Relaxed structures from a DFT study of interstitial H in amorphous In-Si-Zn oxide (In:Si:Zn = 3:1:2)

They can include metastable forms and reference structures, such as a clean host or a free molecule. Learned potentials proposed many of the starting structures, and made any amorphous part.

A periodic cell (HIn30O85Si10Zn20, charge +1), relaxed in r2SCAN:
146
Lattice="12.3342 0 0 0 12.3342 0 0 0 12.3342" pbc="T T T"
In 7.097 4.121 0.585
O 5.21 4.827 0.559
O 8.525 5.601 0.639
Zn 1.692 6.657 0.82
O 2.33 8.476 0.866
O 6 11.28 1.071
O 11.16 0.129 1.236
Zn 5.782 9.401 1.218
Zn 0.298 11.196 1.19
In 11.217 2.33 1.254
Zn 8.132 7.386 1.292
O 2.636 2.695 1.428
O 10.273 7.596 1.433
In 3.874 11.759 1.369
O 11 4.551 1.465
O 7.076 1.401 1.726
In 3.565 4.502 1.789
O 0.031 9.268 2.024
O 1.889 11.755 2.088
O 6.988 8.496 2.338
O 1.828 5.603 2.405
O 4.152 9.772 2.473
Zn 1.746 1.46 2.61
O 7.694 3.744 2.62
Zn 9.278 4.989 2.639
Si 11.214 8.231 2.59
O 9.602 1.912 2.666
O 8.494 11.237 2.721
Si 7.975 2.156 2.823
In 2.051 9.483 2.805
Zn 10.119 12.105 2.826
O 0.053 2.563 2.928
In 6.571 12.037 3.063
O 4.564 0.187 3.225
In 12.268 4.915 3.169
O 8.42 6.546 3.434
O 11.841 7.071 3.573
In 8.309 9.43 3.637
O 4.186 4.926 3.732
O 10.37 9.101 3.73
In 4.983 8.824 4.133
O 7.527 1.394 4.171
O 10.395 4.333 4.199
O 2.911 7.982 4.212
Zn 2.627 6.007 4.34
O 2.074 1.207 4.47
In 10.854 2.239 4.546
O 6.543 10.333 4.465
O 10.936 0.029 4.552
O 5.915 7.056 4.649
Si 7.517 6.81 4.737
O 1.619 10.603 4.654
In 3.396 12.006 4.866
O 0.949 4.764 4.991
Zn 0.532 12.316 5.144
In 5.452 4.691 5.326
O 8.258 8.117 5.445
In 10.998 8.073 5.508
In 1.88 2.995 5.673
O 7.534 5.456 5.679
O 4.194 10.179 5.731
O 3.98 3.049 5.804
O 0.035 1.957 5.891
In 9.481 4.745 6.043
In 2.351 9.045 5.96
O 5.012 0.556 6.088
Zn 7.869 1.552 6.072
Zn 9.92 11.667 6.083
O 9.51 2.607 6.224
O 6.431 2.886 6.323
O 0.608 7.927 6.323
O 2.749 5.645 6.409
In 6.112 11.148 6.353
Si 5.025 2.106 6.606
Zn 0.669 5.881 6.642
O 8.035 12.008 6.626
O 10.757 6.313 6.661
O 10.21 9.702 6.705
O 1.975 12.308 6.919
O 5.25 5.623 7.264
O 3.597 7.759 7.519
In 8.395 8.998 7.458
O 11.212 12.235 7.461
Si 3.717 6.127 7.592
O 6.373 9.549 7.645
O 1.662 2.927 7.789
In 0.236 1.414 7.889
O 1.896 9.818 7.945
O 8.983 4.672 8.145
O 4.713 2.137 8.187
Zn 9.462 2.749 8.209
Si 2.233 11.405 8.216
Zn 0.583 8.244 8.265
In 7.041 5.722 8.485
O 8.392 7.274 8.531
H 6.289 9.697 8.633
O 0.327 6.299 8.657
Zn 3.169 3.246 8.79
In 10.777 10.801 8.815
O 3.741 11.26 8.826
In 10.34 6.255 8.886
O 11.262 2.618 9.034
O 3.244 5.448 9.026
In 3.88 9.114 8.986
O 8.194 1.66 9.108
O 8.764 10.27 9.228
O 11.777 9.15 9.396
O 1.271 12.084 9.373
Zn 7.891 11.994 9.532
In 6.157 2.361 9.703
O 6.317 4.408 9.848
O 6.106 0.241 10.117
O 5.632 6.928 10.057
O 5.64 9.539 10.077
O 10.856 4.799 10.447
In 1.366 5.641 10.35
O 11.274 12.125 10.441
O 3.962 3.132 10.53
Si 11.578 3.345 10.456
O 2.713 8.35 10.535
Zn 4.425 11.728 10.609
O 10.13 7.345 10.695
O 0.823 3.572 10.781
Zn 8.917 8.909 10.8
Zn 9.006 1.872 10.925
In 4.594 5.196 10.867
Si 0.504 11.993 10.859
Si 5.948 8.212 10.983
In 11.832 8.75 11.443
O 8.512 0.062 11.456
O 10.72 2.493 11.593
O 7.258 2.551 11.624
O 1.062 0.877 11.744
O 0.677 10.59 11.676
In 2.669 2.168 11.784
O 7.346 8.291 11.77
O 2.77 5.521 11.911
O 0.23 6.811 11.87
O 3.532 10.512 11.913
Si 3.248 8.925 11.955
O 10.157 9.776 12.008
O 4.279 0.764 12.105
Zn 10.1 11.632 12.104
In 6.596 0.544 12.221
O 4.794 8.25 12.204
In 10.534 5.96 12.252

A periodic cell (HIn30O85Si10Zn20, charge +1), relaxed in HSE06:
146
Lattice="12.3342 0 0 0 12.3342 0 0 0 12.3342" pbc="T T T"
In 7.1 4.153 0.545
O 5.193 4.797 0.562
O 8.528 5.616 0.59
Zn 1.709 6.641 0.801
O 2.341 8.467 0.88
O 6.015 11.276 1.082
O 11.171 0.136 1.243
Zn 5.814 9.388 1.204
Zn 0.315 11.196 1.195
In 11.207 2.341 1.265
Zn 8.172 7.376 1.322
O 2.667 2.689 1.447
O 10.309 7.593 1.427
In 3.896 11.732 1.388
O 11.007 4.565 1.472
O 7.115 1.366 1.713
In 3.594 4.477 1.836
O 0.05 9.273 2.062
O 1.912 11.759 2.084
O 7.045 8.524 2.323
O 1.853 5.582 2.397
O 7.716 3.736 2.547
O 4.162 9.752 2.47
Zn 1.749 1.459 2.624
Zn 9.299 4.971 2.636
Si 11.235 8.222 2.595
O 9.614 1.921 2.683
Si 7.985 2.159 2.798
In 2.068 9.476 2.812
O 8.515 11.258 2.792
Zn 10.143 12.124 2.843
O 0.053 2.569 2.921
In 6.589 12.041 3.062
O 4.581 0.161 3.236
In 12.287 4.913 3.174
O 8.412 6.531 3.391
O 11.854 7.059 3.572
O 10.371 9.071 3.731
In 8.317 9.441 3.654
O 4.213 4.91 3.76
O 7.499 1.439 4.147
In 4.979 8.847 4.148
O 10.413 4.338 4.212
O 2.913 7.993 4.224
Zn 2.652 6.009 4.342
O 2.081 1.208 4.486
O 6.54 10.338 4.457
O 10.953 0.05 4.571
In 10.865 2.255 4.559
O 5.915 7.081 4.602
O 1.645 10.603 4.646
Si 7.506 6.809 4.687
In 3.401 12.005 4.863
O 0.97 4.752 4.992
Zn 0.543 12.317 5.169
In 5.459 4.672 5.354
O 8.258 8.094 5.418
In 10.995 8.063 5.503
O 7.52 5.439 5.601
In 1.874 2.982 5.694
O 4.195 10.186 5.729
O 3.964 3.049 5.841
O 0.03 1.97 5.906
Zn 7.867 1.573 6.037
In 9.456 4.762 6.033
In 2.349 9.054 5.957
O 4.998 0.553 6.106
Zn 9.923 11.665 6.093
O 9.503 2.634 6.217
O 6.411 2.881 6.325
O 0.602 7.932 6.31
In 6.125 11.162 6.33
O 2.762 5.67 6.409
Si 5.014 2.099 6.623
Zn 0.687 5.887 6.637
O 8.03 12.033 6.58
O 10.727 6.322 6.662
O 10.198 9.685 6.688
O 1.947 12.298 6.916
O 5.264 5.646 7.264
In 8.406 8.979 7.449
O 3.603 7.767 7.542
O 11.205 12.232 7.481
Si 3.727 6.139 7.596
O 6.42 9.574 7.603
O 1.657 2.897 7.799
In 0.203 1.427 7.899
O 1.888 9.819 7.931
O 8.943 4.688 8.126
O 4.726 2.131 8.206
Zn 9.433 2.768 8.204
Zn 0.546 8.24 8.246
Si 2.203 11.407 8.213
In 7.016 5.735 8.539
O 8.373 7.27 8.529
H 6.266 9.668 8.582
O 0.309 6.295 8.654
Zn 3.17 3.241 8.79
In 10.774 10.817 8.84
O 3.696 11.266 8.849
In 10.311 6.242 8.88
O 11.23 2.618 9.046
O 3.248 5.436 9.011
In 3.81 9.127 9.007
O 8.189 1.663 9.123
O 8.777 10.275 9.213
O 11.798 9.185 9.393
O 1.233 12.078 9.361
Zn 7.889 11.987 9.557
In 6.171 2.346 9.707
O 6.292 4.386 9.855
O 5.609 9.488 10.014
O 6.102 0.237 10.139
O 5.646 6.881 10.091
In 1.351 5.64 10.337
O 10.784 4.792 10.444
O 3.931 3.117 10.543
Si 11.543 3.359 10.46
O 11.271 12.135 10.459
O 2.691 8.363 10.559
Zn 4.41 11.736 10.615
O 10.145 7.348 10.671
O 0.774 3.612 10.773
Zn 8.918 8.905 10.801
Zn 8.995 1.867 10.944
In 4.571 5.169 10.874
Si 0.502 12 10.861
Si 5.935 8.202 10.964
In 11.836 8.75 11.42
O 8.509 0.057 11.47
O 10.71 2.505 11.612
O 7.244 2.55 11.634
O 1.087 0.885 11.719
O 7.326 8.329 11.745
O 0.673 10.6 11.678
In 2.705 2.139 11.822
O 2.759 5.537 11.866
O 0.226 6.818 11.859
O 3.545 10.506 11.927
Si 3.251 8.924 11.971
O 10.175 9.772 11.992
O 4.292 0.745 12.134
Zn 10.105 11.628 12.115
In 6.595 0.536 12.227
In 10.541 5.969 12.242
O 4.795 8.251 12.193

A periodic cell (HIn30O85Si10Zn20, charge -1), relaxed in r2SCAN:
146
Lattice="12.3342 0 0 0 12.3342 0 0 0 12.3342" pbc="T T T"
In 10.547 5.866 0.036
O 4.935 3.862 0.575
In 6.922 4.318 0.56
Zn 7.605 9.921 0.691
O 8.589 5.53 0.849
Zn 1.639 6.669 0.878
O 2.359 8.45 0.86
O 6.124 11.199 0.885
In 3.908 11.436 1.202
O 11.15 0.132 1.306
In 11.3 2.331 1.304
O 2.278 2.695 1.397
Zn 0.314 11.216 1.405
O 7.17 1.36 1.645
O 11.048 4.505 1.577
O 10.375 7.571 1.61
Zn 8.291 7.228 1.653
In 3.399 4.412 1.805
O 1.952 11.802 2.133
O 7.265 8.661 2.206
O 0.031 9.266 2.167
O 1.762 5.623 2.471
O 8.566 11.161 2.5
Zn 1.725 1.413 2.691
O 9.607 1.984 2.68
O 7.59 3.722 2.658
Zn 9.243 4.828 2.727
O 3.962 9.914 2.701
Si 7.955 2.149 2.784
Si 11.267 8.217 2.794
O 4.603 0.255 2.901
In 2.008 9.256 2.895
In 6.582 11.989 2.872
Zn 10.085 12.173 2.902
O 0.024 2.531 3.057
In 12.264 4.92 3.29
O 8.459 6.468 3.586
O 4.135 4.988 3.706
In 8.388 9.499 3.732
O 11.958 7.121 3.789
O 10.425 9.102 3.918
O 7.593 1.253 4.081
In 5.024 8.816 4.05
O 10.388 4.373 4.282
O 2.934 7.912 4.338
O 6.561 10.387 4.335
In 3.415 11.828 4.397
Zn 2.573 5.971 4.45
O 10.914 0.03 4.633
O 2.065 1.094 4.571
In 10.802 2.26 4.585
O 5.959 7.056 4.581
O 1.594 10.502 4.677
Si 7.549 6.856 4.853
O 0.979 4.791 5.082
Zn 0.552 12.22 5.182
In 5.391 4.768 5.303
O 8.215 8.215 5.487
O 4.223 10.202 5.598
O 4.932 0.568 5.782
In 1.835 2.973 5.777
O 3.909 3.089 5.754
In 11.184 8.222 5.756
O 12.287 2.07 5.934
O 6.39 2.926 5.93
O 7.564 5.603 5.911
Zn 7.859 1.604 5.972
In 9.541 4.842 6.136
In 2.464 9.084 6.113
In 6.069 11.213 6.231
Zn 9.848 11.757 6.176
Si 5.04 2.095 6.343
O 9.449 2.682 6.253
O 2.659 5.609 6.635
O 7.951 12.082 6.56
O 10.878 6.372 6.728
O 0.712 8.125 6.717
O 10.189 9.808 6.789
Zn 0.709 6.022 6.852
O 1.319 12.124 7.063
O 5.218 5.606 7.249
O 3.684 7.749 7.526
In 8.302 9.126 7.493
O 6.317 9.612 7.471
O 10.764 0.123 7.726
Si 3.723 6.116 7.729
In 0.037 1.413 7.88
O 5.017 2.028 7.949
O 1.703 2.664 7.868
O 2.484 9.947 8.114
O 9.041 4.75 8.21
Zn 9.461 2.792 8.254
In 7.082 5.834 8.422
Si 2.028 11.481 8.357
O 8.535 7.384 8.562
Zn 3.235 2.109 8.741
In 4.748 9.001 8.722
O 0.321 6.346 8.832
Zn 1.004 8.408 8.839
In 10.794 10.769 8.861
O 3.172 0.081 8.995
In 10.446 6.366 8.994
O 11.256 2.714 9.087
O 8.243 1.677 9.166
O 8.72 10.322 9.248
O 3.33 5.663 9.25
O 11.595 8.993 9.485
O 0.809 11.441 9.457
In 6.259 2.409 9.596
O 5.861 7.375 9.588
Zn 7.861 12.023 9.62
O 6.208 4.457 9.656
H 4.962 10.292 9.846
O 6.036 0.303 10.082
O 3.907 2.863 10.386
Si 11.577 3.398 10.527
O 10.774 4.809 10.535
In 1.451 5.744 10.464
O 2.126 8.21 10.501
Zn 4.254 11.777 10.484
Zn 8.729 8.774 10.567
O 11.059 12.045 10.625
O 0.801 3.645 10.882
In 4.515 4.856 10.922
O 9.977 7.298 10.893
Zn 8.983 1.903 11.043
Si 0.299 11.821 10.973
Si 5.915 7.574 11.23
O 8.382 0.116 11.548
O 1.068 0.735 11.595
O 7.248 2.706 11.591
O 4.486 8.197 11.649
O 7.111 8.588 11.599
In 11.479 8.722 11.625
O 10.744 2.496 11.656
Si 2.989 8.85 11.729
O 3.229 10.464 11.716
In 2.644 2.083 11.821
O 6.035 6.115 11.911
O 0.336 10.484 11.929
O 0.119 6.812 12.007
O 4.207 0.648 12.124
O 2.789 5.442 12.075
In 6.402 0.72 12.175
O 9.621 9.746 12.174
Zn 9.952 11.629 12.241

A periodic cell (HIn30O85Si10Zn20, charge -1), relaxed in HSE06:
146
Lattice="12.3342 0 0 0 12.3342 0 0 0 12.3342" pbc="T T T"
In 10.556 5.867 0.02
In 6.932 4.335 0.531
O 4.945 3.916 0.59
Zn 7.585 9.897 0.672
O 8.603 5.533 0.819
Zn 1.646 6.656 0.856
O 2.345 8.443 0.854
O 6.146 11.201 0.901
In 3.931 11.408 1.227
O 11.156 0.14 1.312
In 11.27 2.34 1.31
O 2.341 2.683 1.429
Zn 0.329 11.22 1.404
O 7.197 1.337 1.631
O 11.053 4.515 1.577
O 10.414 7.579 1.605
Zn 8.348 7.227 1.652
In 3.417 4.414 1.83
O 1.97 11.804 2.131
O 7.324 8.664 2.185
O 0.05 9.282 2.219
O 1.773 5.609 2.459
O 7.602 3.719 2.602
O 8.586 11.176 2.571
Zn 1.721 1.409 2.705
O 9.605 1.987 2.699
Zn 9.253 4.822 2.713
O 3.979 9.848 2.658
Si 7.954 2.152 2.764
Si 11.288 8.212 2.805
O 4.623 0.194 2.937
In 2.027 9.259 2.898
In 6.609 11.983 2.877
Zn 10.11 12.189 2.918
O 0.016 2.529 3.038
In 12.274 4.923 3.289
O 8.459 6.462 3.569
O 4.145 4.975 3.732
In 8.393 9.487 3.733
O 11.969 7.106 3.786
O 10.425 9.07 3.931
O 7.55 1.291 4.064
In 5.011 8.829 4.069
O 10.398 4.378 4.28
O 6.562 10.371 4.327
Zn 2.579 5.975 4.448
O 2.924 7.925 4.351
In 3.418 11.856 4.44
O 5.956 7.075 4.541
O 2.059 1.105 4.591
In 10.818 2.277 4.59
O 10.937 0.053 4.652
O 1.631 10.52 4.679
Si 7.535 6.853 4.82
O 0.996 4.789 5.072
Zn 0.561 12.213 5.195
In 5.388 4.752 5.324
O 8.203 8.198 5.476
O 4.229 10.207 5.599
O 4.928 0.564 5.824
In 1.832 2.984 5.801
O 3.898 3.08 5.779
In 11.174 8.213 5.764
Zn 7.853 1.62 5.945
O 7.539 5.582 5.854
O 12.277 2.125 5.955
O 6.37 2.923 5.961
In 9.516 4.852 6.113
In 2.457 9.093 6.11
O 9.441 2.699 6.235
In 6.089 11.213 6.206
Zn 9.855 11.752 6.184
Si 5.026 2.092 6.376
O 7.953 12.095 6.516
O 2.657 5.625 6.643
O 10.851 6.371 6.724
O 0.702 8.129 6.699
O 10.175 9.793 6.782
Zn 0.707 6.035 6.857
O 1.306 12.147 7.079
O 5.217 5.625 7.245
O 3.685 7.761 7.528
In 8.308 9.104 7.488
O 6.342 9.637 7.466
O 10.782 0.113 7.729
Si 3.721 6.128 7.732
In 0.023 1.432 7.879
O 1.695 2.657 7.88
O 4.999 2.038 7.978
O 2.457 9.956 8.091
Zn 9.441 2.802 8.236
O 9.005 4.756 8.18
In 7.062 5.822 8.443
Si 2.02 11.487 8.359
O 8.516 7.365 8.548
In 4.78 8.999 8.69
Zn 3.217 2.103 8.775
O 0.293 6.348 8.835
Zn 1 8.423 8.841
In 10.787 10.784 8.876
O 3.174 0.067 8.999
In 10.419 6.345 8.983
O 11.226 2.707 9.094
O 8.23 1.687 9.165
O 3.327 5.668 9.246
O 8.725 10.321 9.231
O 11.602 9.028 9.485
O 0.818 11.446 9.468
In 6.257 2.4 9.605
O 5.856 7.377 9.57
Zn 7.858 12.022 9.624
O 6.175 4.44 9.651
H 4.954 10.253 9.844
O 6.034 0.301 10.098
O 3.874 2.856 10.427
In 1.437 5.734 10.449
Si 11.535 3.41 10.524
O 10.693 4.797 10.524
O 2.118 8.224 10.504
Zn 4.248 11.767 10.494
Zn 8.734 8.776 10.566
O 11.075 12.056 10.629
O 0.742 3.693 10.871
In 4.495 4.85 10.929
O 9.991 7.302 10.87
Zn 8.968 1.905 11.039
Si 0.31 11.825 10.979
Si 5.904 7.572 11.209
O 8.391 0.111 11.542
O 1.091 0.732 11.598
O 7.229 2.702 11.593
O 4.476 8.17 11.645
O 7.092 8.598 11.562
In 11.488 8.72 11.6
O 10.726 2.507 11.667
Si 2.987 8.842 11.731
O 3.256 10.45 11.736
In 2.689 2.034 11.88
O 6.046 6.111 11.87
O 0.328 10.488 11.931
O 2.774 5.436 12.048
O 0.111 6.811 11.99
O 4.236 0.619 12.157
In 6.418 0.7 12.176
O 9.634 9.741 12.158
Zn 9.967 11.625 12.237

A periodic cell (In30O85Si10Zn20), relaxed in r2SCAN:
145
Lattice="12.3342 0 0 0 12.3342 0 0 0 12.3342" pbc="T T T"
In 10.533 5.867 0.013
O 4.907 3.946 0.56
In 6.902 4.339 0.577
O 2.204 8.582 0.574
Zn 7.668 9.947 0.74
Zn 1.668 6.752 0.758
O 8.576 5.55 0.893
O 6.175 11.222 0.889
O 11.156 0.141 1.236
In 3.971 11.448 1.189
In 11.262 2.338 1.285
Zn 0.318 11.234 1.309
O 2.218 2.689 1.352
O 11.034 4.504 1.524
O 10.383 7.59 1.598
O 7.134 1.392 1.656
Zn 8.286 7.254 1.696
In 3.332 4.415 1.762
O 1.971 11.745 2.078
O 0.024 9.284 2.172
O 7.222 8.664 2.266
O 1.717 5.682 2.35
O 3.998 9.716 2.402
O 8.58 11.125 2.468
O 9.585 1.988 2.648
Zn 1.694 1.397 2.653
O 7.562 3.739 2.687
Zn 9.201 4.862 2.745
Si 7.94 2.165 2.791
Si 11.271 8.227 2.802
In 2.015 9.36 2.823
Zn 10.1 12.155 2.837
O 4.608 0.163 2.945
In 6.613 11.994 2.887
O 12.328 2.525 3.027
In 12.233 4.944 3.214
O 4.048 4.971 3.669
O 8.481 6.529 3.663
O 11.945 7.124 3.795
In 5.088 8.805 3.844
In 8.393 9.51 3.78
O 10.415 9.094 3.939
O 7.609 1.246 4.084
O 2.875 7.938 4.238
O 10.368 4.381 4.252
Zn 2.502 6.025 4.326
O 6.59 10.414 4.349
O 2.034 1.137 4.531
O 5.906 7.011 4.529
In 3.396 11.9 4.475
O 10.87 0.023 4.599
In 10.764 2.258 4.554
O 1.61 10.564 4.668
Si 7.487 6.875 4.884
O 0.946 4.825 4.982
Zn 0.519 12.271 5.175
In 5.322 4.747 5.252
O 4.262 10.135 5.401
O 8.039 8.271 5.554
In 1.798 3.042 5.739
O 3.875 3.062 5.71
In 11.188 8.249 5.781
O 4.876 0.542 5.856
O 12.27 2.062 5.885
O 6.354 2.904 5.908
O 7.53 5.62 5.945
Zn 7.823 1.57 5.987
In 2.498 9.085 6.027
In 9.526 4.864 6.1
Zn 9.794 11.734 6.141
O 9.408 2.69 6.223
Si 5.001 2.096 6.349
In 5.983 11.145 6.26
O 2.577 5.477 6.613
O 7.893 12.031 6.588
O 10.893 6.383 6.722
Zn 0.673 6.011 6.799
O 0.728 8.211 6.768
O 10.088 9.77 6.787
O 1.353 12.195 7.069
O 5.152 5.595 7.199
O 3.548 7.676 7.42
In 8.135 9.169 7.549
O 10.811 0.048 7.649
Si 3.639 6.052 7.668
In 0.004 1.429 7.838
O 1.605 2.78 7.839
O 6.124 9.792 7.813
O 2.968 10.235 7.888
O 4.948 2.105 7.954
Zn 9.399 2.826 8.214
O 9.045 4.783 8.184
In 7.046 5.837 8.344
Si 2.152 11.566 8.318
O 8.454 7.397 8.552
Zn 3.158 2.311 8.713
O 0.322 6.301 8.81
In 4.436 8.917 8.778
In 10.815 10.677 8.767
Zn 0.969 8.264 8.856
In 10.409 6.383 8.985
O 3.098 0.294 9.069
O 8.174 1.709 9.117
O 11.179 2.669 9.061
O 3.283 5.63 9.21
O 8.732 10.33 9.245
O 0.986 11.147 9.4
O 11.574 8.893 9.47
Zn 7.858 12.044 9.546
In 6.194 2.433 9.594
O 6.185 4.492 9.604
O 5.748 7.499 9.622
O 6.023 0.285 10.07
O 2.589 8.497 10.111
O 3.898 2.911 10.387
In 1.38 5.502 10.394
Si 11.527 3.329 10.498
O 10.824 4.793 10.518
Zn 4.222 12.016 10.495
O 11.185 11.973 10.478
Zn 8.721 8.802 10.57
O 0.772 3.486 10.842
Si 0.413 11.692 10.848
In 4.523 4.914 10.9
O 9.919 7.275 10.888
Zn 8.926 1.957 10.985
Si 5.935 7.618 11.263
O 8.421 0.143 11.475
O 1.18 0.607 11.465
O 10.695 2.456 11.632
O 7.205 2.733 11.575
O 7.137 8.619 11.636
In 11.445 8.704 11.638
Si 3.111 8.952 11.616
O 3.469 10.543 11.565
In 2.624 2.071 11.788
O 6.098 6.123 11.845
O 4.537 8.196 11.827
O 0.13 6.806 11.88
O 0.374 10.415 11.876
O 2.742 5.447 11.984
O 9.646 9.784 12.15
Zn 10.028 11.67 12.093
O 4.253 0.74 12.195
In 6.457 0.713 12.167

A periodic cell (HIn30O85Si10Zn20, charge +1), relaxed in r2SCAN:
146
Lattice="12.3342 0 0 0 12.3342 0 0 0 12.3342" pbc="T T T"
O 5.171 4.922 0.526
In 7.03 4.156 0.621
O 8.574 5.538 0.776
Zn 1.668 6.723 0.8
O 2.21 8.555 0.818
O 5.946 11.223 1.044
O 11.007 12.331 1.115
In 11.207 2.206 1.226
Zn 0.273 11.215 1.168
O 10.251 7.76 1.284
Zn 5.661 9.342 1.335
In 3.832 11.751 1.339
O 2.629 2.655 1.393
Zn 8.105 7.336 1.376
O 11.024 4.431 1.466
O 7.04 1.331 1.699
In 3.506 4.503 1.729
O 12.305 9.334 2.083
O 1.854 11.732 2.091
O 1.783 5.612 2.354
O 6.945 8.449 2.399
O 4.107 9.77 2.538
Zn 1.761 1.449 2.634
O 9.562 1.89 2.622
O 7.617 3.685 2.633
Si 11.162 8.251 2.553
Zn 9.207 4.913 2.697
O 8.41 11.199 2.686
Si 7.929 2.098 2.797
In 2.001 9.524 2.828
Zn 10.03 12.082 2.783
O 0.016 2.481 2.91
In 6.481 12.011 3.044
O 4.476 0.18 3.224
In 12.255 4.896 3.151
O 11.748 7.018 3.442
O 8.374 6.456 3.581
O 4.129 4.996 3.67
O 10.294 9.056 3.725
In 8.236 9.445 3.682
O 7.521 1.333 4.157
O 10.384 4.323 4.193
In 4.903 8.839 4.248
Zn 2.563 6.073 4.275
O 2.85 8.038 4.258
O 10.804 0.052 4.53
O 1.983 1.213 4.512
In 10.807 2.232 4.531
O 6.47 10.371 4.5
O 5.88 7.038 4.74
O 1.538 10.673 4.691
Si 7.495 6.835 4.872
In 3.333 12.05 4.926
O 0.957 4.826 4.969
Zn 0.395 12.281 5.212
In 5.28 4.831 5.359
In 11.009 8.125 5.503
O 8.21 8.188 5.485
In 1.817 3.033 5.665
O 3.915 3.097 5.765
O 4.1 10.201 5.798
O 12.297 2.02 5.917
Zn 7.805 1.659 6.047
In 9.527 4.805 6.05
O 7.571 5.602 5.973
In 2.207 9.125 6.027
O 5.025 0.631 6.054
Zn 9.851 11.743 6.134
O 9.467 2.671 6.235
O 6.374 3.016 6.205
O 0.579 7.918 6.204
O 2.814 5.69 6.385
In 6.065 11.205 6.399
Si 5.003 2.19 6.552
Zn 0.756 6.016 6.632
O 10.764 6.379 6.663
O 10.147 9.734 6.68
O 7.994 12.136 6.753
O 2.158 0.07 7.051
O 11.543 12.06 7.207
O 5.238 5.788 7.312
In 8.309 9.094 7.486
O 6.313 9.535 7.538
Si 3.672 6.177 7.649
O 3.386 7.806 7.7
O 1.649 2.979 7.788
In 0.356 1.36 7.865
O 1.577 9.964 7.921
O 4.746 2.256 8.14
Zn 9.53 2.855 8.213
O 9.144 4.808 8.219
Si 2.337 11.362 8.268
In 7.158 5.745 8.382
In 11.185 10.539 8.523
O 0.52 6.327 8.663
In 4.652 9.056 8.726
Zn 3.168 3.265 8.789
In 10.621 6.361 8.846
O 8.357 7.471 8.757
O 3.856 11.036 8.752
O 11.3 2.477 9.021
O 3.224 5.397 9.032
Zn 1.286 8.247 8.953
O 8.971 10.609 9.018
O 8.146 1.901 9.088
O 11.729 8.734 9.297
Zn 7.886 12.249 9.277
O 1.532 12.076 9.531
In 6.07 2.48 9.764
O 6.334 4.573 9.846
O 6.097 0.323 10.035
O 5.417 7.162 9.979
H 9.174 10.307 9.968
O 11.378 11.973 10.203
Si 11.693 3.181 10.431
O 11.263 4.752 10.416
In 1.252 5.455 10.409
O 2.672 8.443 10.401
O 5.778 9.695 10.391
O 3.988 3.138 10.545
Zn 4.538 11.566 10.574
Zn 8.622 8.236 10.674
O 0.96 3.271 10.76
In 4.547 5.273 10.824
O 10.091 7.043 10.754
Zn 8.936 1.981 10.92
Si 0.536 11.88 10.851
Si 5.821 8.249 11.126
O 8.512 0.136 11.324
O 9.759 9.734 11.33
In 11.548 8.664 11.425
O 10.716 2.471 11.563
In 2.659 2.052 11.748
O 7.195 2.592 11.654
O 0.493 10.444 11.664
O 1 0.714 11.867
O 2.706 5.503 11.905
O 0.175 6.811 11.892
O 7.191 7.941 11.906
Si 3.093 8.988 11.866
O 3.386 10.572 11.875
Zn 10.066 11.559 11.862
O 4.301 0.72 12.062
In 6.602 0.48 12.163
In 10.592 5.792 12.307
O 4.615 8.276 12.26
